Calculated properties

r2SCAN+rVV10 gives the Be5Te3Se2(101) surface (I-4m2) a surface energy of 0.69 J/m2.